DFT results

* transition state of the gas-phase silylation Ni(acac)2 + SiH4 → Ni(SiH3)(acac) + Hacac, triplet path; Hacac: acetylacetone (enol), acac: acetylacetonate: ωB97X-V d(Ni–O) of the breaking bond 2.00 angstrom, MBO(Ni–O) for the breaking bond 0.64, d(H–Si) of the breaking bond 1.95 angstrom, MBO(H–Si) for the breaking bond 0.34, length of the forming Ni–Si bond 2.50 angstrom, Mayer bond order of the incipient Ni···Si bond 0.61
* gaseous NiO2⁻, quartet, anion of: nickel dioxide: ωB97X-D3(BJ) (remark: a ground state's spin is unsure) Ni–O distance (center to ligand) 1.649 angstrom, O-Ni-O bond angle 180 deg
* gaseous Ni(OH)2⁻, doublet, anion of: dihydroxonickel: ωB97X-D3(BJ) Ni–O distance (center to ligand) 1.826 angstrom, O-Ni-O bond angle 180 deg
* protonolysis reaction NiCl2(g) + CH3OH(g) → Ni(CH3O)Cl(g) + HCl(g): ωB97X-D3(BJ) r(Ni–O) for the bond formed in the first product 1.70 angstrom, Mayer bond index for the Ni-O bond formed in the first product 1.08, q_Hirshfeld(Ni) in product 1 0.40 e, r_H–Cl (new bond in product 2) 1.28 angstrom, Mayer's bond order for the new hydrogen-chlorine bond in the second-listed product 0.99
* gaseous NiOCl⁻, triplet, anion of: chlorooxonickel: ωB97X-D3(BJ) nickel–oxygen distance 1.644 angstrom, nickel–chlorine distance 2.171 angstrom, angle between the Ni–Cl and Ni–O bonds 180 deg
* gaseous Ni(acac), name: (acetylacetonato)nickel: ωB97X-D3(BJ) Ni–O distance (center to ligand) 1.877 angstrom, O-Ni-O bond angle 107 deg
* gaseous Ni(dmamp)⁻, triplet, anion of: (1-dimethylamino-2-methyl-2-propoxo)nickel: ωB97X-D3(BJ) (remark: a ground state's spin is unsure) nickel–oxygen distance 1.948 angstrom, nickel–nitrogen distance 2.157 angstrom, angle between the Ni–N and Ni–O bonds 86 deg
* the gas-phase protolysis Ni(acac)2 + CH3OH → Ni(CH3O)(acac) + Hacac, Hacac: acetylacetone (enol), acac: acetylacetonate: ωB97X-D3(BJ) (remark: a ground state's spin is unsure) length of the reacting Ni–O bond in the first reactant 1.93 angstrom, Mayer bond order of the first reactant's reacting nickel–oxygen bond 1.03, Ni partial charge in the first reactant (Hirshfeld scheme) 0.42 e
* gaseous Ni(OMe)⁺, triplet, cation of: methoxonickel: ωB97X-D3(BJ) nickel–oxygen distance 1.702 angstrom
* product complex of the gas-phase ligand exchange Ni(acac)2 + AlH3 → NiH(acac) + AlH2(acac), triplet; acac: acetylacetonate: ωB97X-D3(BJ) distance between the Ni and O atoms whose bond is broken in the reaction 3.41 angstrom, Mayer bond order of the reaction's scissile Ni–O bond 0.00, distance between the Al and H atoms whose bond is broken in the reaction 3.32 angstrom, Mayer bond order of the reaction's scissile Al–H bond 0.02, Ni–H distance (bond formed in the reaction) 1.55 angstrom, Mayer bond order of the new Ni–H bond made by the reaction 0.90
* transition state of the gas-phase ligand exchange Ni(acac)2 + AlH3 → NiH(acac) + AlH2(acac), triplet path, step 2 of 2; acac: acetylacetonate: ωB97X-D3(BJ) distance between the Ni and O atoms whose bond is broken in the reaction 2.09 angstrom, Mayer bond order of the reaction's scissile Ni–O bond 0.27, distance between the Al and H atoms whose bond is broken in the reaction 1.71 angstrom, Mayer bond order of the reaction's scissile Al–H bond 0.58, Ni–H distance (bond formed in the reaction) 1.72 angstrom, Mayer bond order of the new Ni–H bond made by the reaction 0.41
* gas-phase silylation Ni(acac)2 + SiH4 → Ni(SiH3)(acac) + Hacac, Hacac: acetylacetone (enol), acac: acetylacetonate: ωB97X-D3(BJ) (remark: a ground state's spin is unsure) length of the reacting Ni–O bond in the first reactant 1.93 angstrom, Mayer bond order of the first reactant's reacting nickel–oxygen bond 1.03, Ni partial charge in the first reactant (Hirshfeld scheme) 0.42 e